Calculated properties

## GeAsSe(001)/SrSb₂O₆(101̄2) heterojunction
r2SCAN+rVV10 with HSE06 band edges results
valence band offset E_v(GeAsSe) − E_v(SrSb₂O₆): 1.72 eV
conduction band offset E_c(GeAsSe) − E_c(SrSb₂O₆): -0.86 eV

## Ba₂OTe(001)/Sc₂S₃(001) heterojunction
r2SCAN+rVV10 with HSE06 band edges results
valence band offset E_v(Ba₂OTe) − E_v(Sc₂S₃): 0.51 eV
conduction band offset E_c(Ba₂OTe) − E_c(Sc₂S₃): 1.00 eV

## cubic GaN(110)/SrZnO₂(001) heterojunction
r2SCAN+rVV10 with HSE06 band edges results
valence band offset E_v(GaN) − E_v(SrZnO₂): 0.74 eV
conduction band offset E_c(GaN) − E_c(SrZnO₂): -0.12 eV

## TlF₃(101)/SrO(100) heterojunction
r2SCAN+rVV10 with HSE06 band edges results
valence band offset E_v(TlF₃) − E_v(SrO): -3.36 eV
conduction band offset E_c(TlF₃) − E_c(SrO): -4.89 eV